Compound  System  Theory  Remark  log10(R_Mo(110)/R_SiO2) for uptake at 250 °C
clean Mo(110) vs. amorphous SiO2 with 4.1 OH/nm²  initial uptake of MoCl5 after the inhibitor 3-hexyne (100 Pa; a full layer wherever it stays), 10 Pa precursor partial pressure  transition-state theory on r2SCAN+rVV10 (no better than guessing on published processes)  this method missed its lab check on sticking probabilities; first steps on ideal surfaces, not a film's selectivity; one patch of a glass that a learned potential made; the slab has a lower form; this approach missed its lab check on selectivity; uptake on Mo(110) is rough; uptake on SiO2 may be too low  1.0